Calculated properties

When NO adsorbed on hydroxylated α-quartz SiO₂(0001) with 9.7 geminal OH groups per nm² (coverage 0.70 per nm², intact) is calculated with RPBE-D3//r2SCAN+rVV10 (remark: the same calculation in r2SCAN+rVV10 missed its lab check), the E_slab+ads − E_slab − E_ads,free is -0.13 eV.